[PBE] As2 Ga3 Sb1(11-20) surface in P3m1, #156, 8.4-Å-thick slab: ⟨dNN⟩ = 2.515 Å, film thickness measured between the outermost atomic centers = 7.275 Å, shortest interatomic distance = 2.470 Å
[r2SCAN] AlBN2 in P3m1, (11-20) surface, 7.1 Å film: ⟨dNN⟩ = 1.589 Å, film thickness measured between the outermost atomic centers = 5.971 Å, shortest interatomic distance = 1.433 Å
[PBEsol] Co1 Pd1 Si2(001) surface in P2₁, #4, 4.6-Å-thick slab: ⟨dNN⟩ = 2.324 Å, film thickness measured between the outermost atomic centers = 2.942 Å, shortest interatomic distance = 2.284 Å
[PBE] ordered Ta₀.₅Nb₀.₅N(11-20) surface in P-6m2, #187, 4.5-Å-thick slab: ⟨dNN⟩ = 2.034 Å, film thickness measured between the outermost atomic centers = 2.943 Å, shortest interatomic distance = 1.993 Å
[PBE] Ca2MgPtPd in Imm2, (100) surface, 6.5 Å film: ⟨dNN⟩ = 2.757 Å, film thickness measured between the outermost atomic centers = 4.345 Å, shortest interatomic distance = 2.575 Å
[PBEsol] Co1 Pd1(11-20) surface in P-6m2, #187, 9.3-Å-thick slab: ⟨dNN⟩ = 2.435 Å, film thickness measured between the outermost atomic centers = 8.100 Å, shortest interatomic distance = 2.294 Å
[PBEsol] Al3 As4 In2 P1(010) surface in Imm2, #44, 4.1-Å-thick slab: ⟨dNN⟩ = 2.423 Å, film thickness measured between the outermost atomic centers = 3.302 Å, shortest interatomic distance = 2.358 Å
[PBE] Mo2 S3 Te3 W1, sheet: ⟨dNN⟩ = 2.527 Å, vertical height h between the lowest and highest atoms = 3.379 Å, a = 5.835 Å, W–neighbour distance averaged over the 6 closest atoms = 2.580 Å, Mo–neighbour distance averaged over the 6 closest atoms = 2.582 Å
[PBEsol] CaPbS2 in R-3m, (11-20) surface, 4.1 Å film: ⟨dNN⟩ = 2.655 Å, film thickness measured between the outermost atomic centers = 1.873 Å, shortest interatomic distance = 2.649 Å
[PBEsol] orthorhombic tridymite (silica) in C222₁, #20, (110)-oriented surface, 13.1-Å-thick slab: ⟨dNN⟩ = 1.590 Å, film thickness measured between the outermost atomic centers = 11.80 Å, shortest interatomic distance = 1.537 Å
[PBEsol] Ti2Al2CN in Imm2, (010) surface, 6.2 Å film: ⟨dNN⟩ = 2.022 Å, film thickness measured between the outermost atomic centers = 4.397 Å, shortest interatomic distance = 1.988 Å
[PBEsol] Al1 In1 N4 Y2(11-20) surface in P3m1, #156, 9.0-Å-thick slab: ⟨dNN⟩ = 2.039 Å, film thickness measured between the outermost atomic centers = 7.510 Å, shortest interatomic distance = 1.803 Å
[PBEsol] Na3Bi in Fm-3m, (110) surface, 10.8 Å film: ⟨dNN⟩ = 3.190 Å, film thickness measured between the outermost atomic centers = 8.728 Å, shortest interatomic distance = 3.155 Å
[PBEsol] FeSi-type cobalt monosilicide(001) surface, 11.0-Å-thick slab: ⟨dNN⟩ = 2.289 Å, film thickness measured between the outermost atomic centers = 9.476 Å, shortest interatomic distance = 2.266 Å
[r2SCAN] rock-salt MgSe in Fm-3m, (001) surface, 5.4 Å film: ⟨dNN⟩ = 2.631 Å, film thickness measured between the outermost atomic centers = 3.013 Å, shortest interatomic distance = 2.631 Å
[PBE] Al1 Ga1 In1 P3(11-20) surface in P3m1, #156, 4.0-Å-thick slab: ⟨dNN⟩ = 2.346 Å, film thickness measured between the outermost atomic centers = 2.704 Å, shortest interatomic distance = 2.305 Å
[PBE+D3(BJ)] tetradymite-type Bi₂Se₂Te, sheet, 3L: ⟨dNN⟩ = 2.944 Å, vertical height h between the lowest and highest atoms = 26.64 Å, average layer spacing d_avg = 9.680 Å
[PBE] rock-salt HfN in Fm-3m, (110) surface, 8.0 Å film: ⟨dNN⟩ = 2.187 Å, film thickness measured between the outermost atomic centers = 6.304 Å, shortest interatomic distance = 2.135 Å
[PBE+D3(BJ)] Nb1 S4 W1 in Pm, #6, sheet, layer number N = 1: ⟨dNN⟩ = 2.423 Å, vertical height h between the lowest and highest atoms = 3.159 Å, a = 3.244 Å, b-axis length = 5.631 Å
[PBEsol] Au1 Pd1 Sn8(010) surface in C222, #21, 17.4-Å-thick slab: ⟨dNN⟩ = 2.773 Å, film thickness measured between the outermost atomic centers = 14.28 Å, shortest interatomic distance = 2.727 Å
[PBEsol] tetragonal rutile vanadium dioxide(100) surface, 4.6-Å-thick slab (remark: doubtful): ⟨dNN⟩ = 1.775 Å, film thickness measured between the outermost atomic centers = 4.215 Å, shortest interatomic distance = 1.772 Å
[PBEsol] Al6 Ni1(11-20) surface in R-3m, #166, 7.0-Å-thick slab: ⟨dNN⟩ = 2.597 Å, film thickness measured between the outermost atomic centers = 5.664 Å, shortest interatomic distance = 2.316 Å
[r2SCAN] Zr3C2 in R-3c, (0001) surface, 8.0 Å film: ⟨dNN⟩ = 2.256 Å, film thickness measured between the outermost atomic centers = 5.151 Å, shortest interatomic distance = 2.218 Å
[r2SCAN] C1 N1 Ti1 V1(110) surface in P4/mmm, #123, 4.1-Å-thick slab: ⟨dNN⟩ = 2.001 Å, film thickness measured between the outermost atomic centers = 2.231 Å, shortest interatomic distance = 1.987 Å
[PBEsol] marcasite-type ruthenium diarsenide(010) surface, 15.4-Å-thick slab: ⟨dNN⟩ = 2.409 Å, film thickness measured between the outermost atomic centers = 14.09 Å, shortest interatomic distance = 2.307 Å
[PBEsol] Au3CuSn4 in C2/m, (100) surface, 5.4 Å film: ⟨dNN⟩ = 2.653 Å, film thickness measured between the outermost atomic centers = 5.077 Å, shortest interatomic distance = 2.540 Å
[PBE+D3(BJ)] Fe1 Mn2 O6 in Cmce, #64, sheet, 2L (remark: not the ground state): ⟨dNN⟩ = 1.904 Å, vertical height h between the lowest and highest atoms = 6.621 Å, average layer spacing d_avg = 4.691 Å
[PBE] Ge1 Ir1 Nb1(010) surface in Pnma, #62, 3.9-Å-thick slab: ⟨dNN⟩ = 2.541 Å, film thickness measured between the outermost atomic centers = 3.051 Å, shortest interatomic distance = 2.504 Å
[PBEsol] As3 Bi1 Ni4(100) surface in Imm2, #44, 3.7-Å-thick slab: ⟨dNN⟩ = 2.313 Å, film thickness measured between the outermost atomic centers = 2.546 Å, shortest interatomic distance = 2.271 Å
[PBE] Co2 Fe3 Ni1(110) surface in P4/mmm, #123, 4.1-Å-thick slab: ⟨dNN⟩ = 2.373 Å, film thickness measured between the outermost atomic centers = 2.130 Å, shortest interatomic distance = 2.366 Å
[PBEsol] Cr1 N2 Ti1(110) surface in P4/mmm, #123, 4.2-Å-thick slab: ⟨dNN⟩ = 1.971 Å, film thickness measured between the outermost atomic centers = 2.282 Å, shortest interatomic distance = 1.953 Å
[PBE] titanium dioxide (TiO₂), (100) film, ~9 Å thick, outermost O replaced by Te: ⟨dNN⟩ = 2.048 Å, vertical height h between the lowest and highest atoms = 10.98 Å, separation between a replacement atom and the closest atom in the rest of the thin film = 2.762 Å